porous organosilicate glass (SiCOH) with two methyl groups to three Si (modelled as Si27C18O45H54), one H2 molecule, at one cell's lowest site, centred 2.7 Å from the nearest atom of the undisturbed glass, closest contact H to H 2.56 Å
functional: r2SCAN on r2SCAN+rVV10 geometries
remark: not checked against measurements; the glass is a bond-switching model
incorporation energy relative to the isolated gas species (negative if bound): -0.02 eV

Al3Sc [Pm-3m], interstitial F, most stable site, F next to 3 Al and 1 Sc, F taken from F2 gas
functional: DFT-r2SCAN
remark: not checked against measurements
solution energy E_sol excluding zero-point energy: -2.10 eV
heat of solution with zero-point correction: -2.08 eV

titanium carbosilicide [P6_3/mmc], interstitial aluminum atom (Al(i))
functional: PBEsol on r2SCAN geometries
remark: not checked against measurements; a lower, disordered structure isn't counted; it pushes an atom of Si off its site
solution energy of Al relative to bulk Al: 1.52 eV

amorphous Si3N4 with one added Ir atom, defect charge 0, energetically preferred site of each cell, arithmetic mean over cells
functional: HSE06 on r2SCAN geometries
remark: not checked against measurements; a learned potential made the glass; the guest binds to a flaw of the glass in some cells; the glass settled further in some cells
dissolution energy with respect to a free Ir atom: -4.29 eV

elemental ruthenium [P6_3/mmc], bound vacancy–carbon pair, C 5-fold coordinated to Ru, vacancy creation included, relative to C in diamond
functional: r2SCAN+rVV10 on rescaled r2SCAN geometries
remark: not checked against measurements
solution energy E_sol excluding zero-point energy: 3.65 eV

amorphous Si42C10O64 cell representing H-free SiOC with 9 at.% C, one H2 molecule, at the minimum-energy site of one simulation cell, centre 2.94 Å from the closest atom of the guest-free glass, closest contact H···O = 2.59 Å
functional: r2SCAN on r2SCAN+rVV10 geometries
remark: not checked against measurements; the glass is a bond-switching model
incorporation energy relative to the isolated gas species (negative if bound): -0.05 eV

amorphous SnO2 with one added Al atom, q = +3, midgap Fermi level, mean over the most stable site in each supercell
functional: PBEsol on r2SCAN geometries
remark: not checked against measurements; a learned potential made the glass
solution energy relative to bulk Al: -7.78 eV
dissolution energy with respect to a free Al atom: -11.59 eV

zirconium(III) nitride [Fm-3m], sodium-for-zirconium substitution (NaZr), rich limits from the elemental reference phases or the onset of spontaneous vacancy formation, neglecting secondary compound phases
functional: PBEsol on r2SCAN geometries
remark: not checked against measurements
defect formation energy of dissolved Na, Zr-rich chemical potentials, bulk Na reference: 2.12 eV
defect formation energy of dissolved Na, N-rich chemical potentials, bulk Na reference: -0.85 eV

an extra Ga atom in amorphous Al2O3, charge +2, Fermi level at mid-gap, mean over cells' lowest sites
functional: DD-PBE0 on r2SCAN geometries
remark: not checked against measurements; a learned potential made the glass
dissolution energy with respect to a free Ga atom: -1.94 eV

nickel monoaluminide [Pm-3m], V_Ni–P complex, P coordinated by 8 Al and 6 Ni, vacancy formation energy included, P from PH3 releasing H2, removed Ni referenced to elemental Ni
functional: DFT-r2SCAN
remark: not checked against measurements
solution energy E_sol excluding zero-point energy: 2.27 eV
heat of solution with zero-point correction: 2.07 eV

copper dialuminide [I4/mcm], silver-for-aluminum substitution (AgAl), rich limits from the elemental reference phases or the onset of spontaneous vacancy formation, neglecting secondary compound phases
functional: RPBE on r2SCAN geometries
remark: not checked against measurements
defect formation energy of dissolved Ag, Cu-rich chemical potentials, bulk Ag reference: 0.37 eV
defect formation energy of dissolved Ag, Al-rich chemical potentials, bulk Ag reference: 0.60 eV

glassy Al2O3, one Ne atom, at the minimum-energy site of one simulation cell, centre 2.34 Å from the closest atom of the guest-free glass, closest contact Ne···Al = 2.38 Å
functional: PBE0-D3(BJ) on r2SCAN+rVV10 geometries
remark: not checked against measurements; a learned potential made the glass
incorporation energy relative to the isolated gas species (negative if bound): 0.54 eV

zirconium(IV) carbide [Fm-3m], interstitial hydrogen atom (H(i)), energetically preferred site, H with 1 neighboring C, referenced to H2 gas
functional: RPBE on rescaled r2SCAN geometries
remark: not checked against measurements
solution energy E_sol excluding zero-point energy: 0.76 eV
impurity solution energy after r2SCAN zero-point correction: 0.93 eV

amorphous Zr2Al2O7 with one added Cu atom, q = -1, midgap Fermi level, mean over the most stable site in each supercell
functional: HSE06 on r2SCAN geometries
remark: not checked against measurements; a learned potential made the glass; charge or spin leaves the guest in some cells; the glass settled further in some cells
dissolution energy with respect to a free Cu atom: 0.58 eV

interstitial Cd impurity in hydrogenated silicon carbonitride dielectric (amorphous SiCN:H, [H] = 39 at.%), defect charge 0, energetically preferred site of each cell, arithmetic mean over cells
functional: DD-PBE0 on r2SCAN geometries
remark: not checked against measurements; the glass is a bond-switching model
dissolution energy with respect to a free Cd atom: 0.10 eV

amorphous Ta2O5 with one added In atom, q = +3, midgap Fermi level, mean over the most stable site in each supercell
functional: HSE06 on r2SCAN geometries
remark: not checked against measurements; a learned potential made the glass
dissolution energy with respect to a free In atom: -4.15 eV

one extra Ru atom in phosphosilicate glass whose P:Si atomic ratio is 1:8, q = +3, midgap Fermi level, mean over the most stable site in each supercell
functional: DFT-r2SCAN
remark: not checked against measurements; the glass is a bond-switching model
solution energy relative to bulk Ru: 8.83 eV
dissolution energy with respect to a free Ru atom: 2.56 eV

amorphous Al2O3 with one added Sb atom, q = -1, midgap Fermi level, mean over the most stable site in each supercell
functional: DFT-r2SCAN
remark: not checked against measurements; a learned potential made the glass
solution energy relative to bulk Sb: 4.06 eV
dissolution energy with respect to a free Sb atom: 1.52 eV

amorphous sp²-bonded BN, one Xe atom, at one cell's lowest site, centred 3.09 Å from the nearest atom of the undisturbed glass, closest contact Xe to B 3.20 Å
functional: PBE0-D3(BJ) on r2SCAN+rVV10 geometries
remark: not checked against measurements; the glass is a bond-switching model
incorporation energy relative to the isolated gas species (negative if bound): -0.14 eV

RhSi [Pnma], interstitial O, most stable site, O taken from H2O with release of H2
functional: RPBE on rescaled r2SCAN geometries
remark: not checked against measurements
solution energy E_sol excluding zero-point energy: 3.01 eV
impurity solution energy after r2SCAN zero-point correction: 2.80 eV

elemental tantalum [Im-3m], bound vacancy–fluorine pair, fluorine uptake from gaseous F2 at a site bordered by 5 Ta, counting the cost of creating the vacancy
functional: DFT-r2SCAN
remark: not checked against measurements
solution energy E_sol excluding zero-point energy: -0.66 eV
heat of solution with zero-point correction: -0.65 eV

glassy Al2SiO5, one N2 molecule, at the minimum-energy site of one simulation cell, centre 2.6 Å from the closest atom of the guest-free glass, closest contact N···O = 2.67 Å
functional: rev-vdW-DF2 on r2SCAN+rVV10 geometries
remark: not checked against measurements; a learned potential made the glass
incorporation energy relative to the isolated gas species (negative if bound): 0.20 eV

an extra Mo atom in amorphous HfSiO4, charge +4, Fermi level at mid-gap, mean over cells' lowest sites
functional: DD-PBE0 on r2SCAN geometries
remark: not checked against measurements; a learned potential made the glass
dissolution energy with respect to a free Mo atom: -2.74 eV

cobalt disilicide [Fm-3m], magnesium-for-silicon substitution (MgSi)
functional: DFT-r2SCAN
remark: not checked against measurements
defect formation energy of dissolved Mg, chemical potentials fixed by bulk Mg and bulk Si: 1.61 eV